DFT results

crystal, space group, case, theory, largest principal value of the r2SCAN BTE lattice thermal conductivity tensor at 300 K [W/(m K)], "isotopically pure average lattice thermal conductivity at 300 K (r2SCAN, BTE) [W/(m K)]", "four-phonon scattering rate of heat-carrying phonons normalized to their total rate at 300 K (Boltzmann equation, r2SCAN functional) [%]", "Λ50 at 300 K (phonon BTE, r2SCAN) [nm]", lattice thermal conductivity along the a axis at 300 K from the Boltzmann transport equation with r2SCAN [W/(m K)], phonon thermal conductivity along b at 300 K from r²SCAN Boltzmann transport calculations [W/(m K)]
Cu2GeO3, "P-1, triclinic", temperature: 300, r2SCAN, 16.41, 11.45, 13.4, 64.3, 11.31, 16.30
HgBa2S3, "Pnma, orthorhombic", temperature: 300, r2SCAN, 1.51, 1.14, 7.8, 23.8, 1.02, 1.51
Al2MgGeN4, "Pmn2_1, orthorhombic", temperature: 300, r2SCAN+rVV10, 92.95, 99.01, 1.7, 358.9, 92.58, 84.79
molybdenum dioxide (MoO2), "P6_3/mmc, hexagonal", temperature: 300, r2SCAN+D4, 213.30, 168.86, 1.5, 191.3, 213.30, 213.30
Sr4Si4C3, P21, temperature: 300, r2SCAN, 1.00, 0.71, 18.8, 9.8, 0.99, 0.57
Mo2SiSe2S4, "P-3m1, trigonal", temperature: 300, r2SCAN+rVV10, 55.16, 40.81, 2.0, 111.7, 55.16, 55.16
ordered Sn0.5Ge0.5O2, "Cmmm, orthorhombic", temperature: 300, r2SCAN, 37.96, 34.30, 3.7, 66.3, 34.72, 26.26
PtMgO3, "R-3, rhombohedral", temperature: 300, r2SCAN, 24.90, 21.41, 4.0, 74.5, 24.90, 24.90